Formula & System & Method & Remark & Initial-state contribution to the Ga 1s binding energy shift from the average over Ga atoms in the defect-free film [eV] & Ga 1s binding energy shift in the initial-state approximation, relative to the same atom without the defect [eV] \\
\hline
amorphous gallium zinc oxide with an atomic Ga:Zn ratio of 1:1 & Ga atom (bonded to 5 O; to 4 O without the defect; 3.22 Å from the defect) at interstitial H (charge -1; as a hydroxyl; nearest metals Ga at 2.4 Å, Ga at 2.6 Å, Zn at 2.7 Å, Ga at 2.8 Å and Ga at 2.8 Å) & DFT (r2SCAN) & not checked against measurements; a learned potential made the glass; metals trap two of the electrons; without the cell's charged background, about 0.2 eV higher per unit of positive charge; with the core hole its sign may differ & 0.14 & -0.10 \\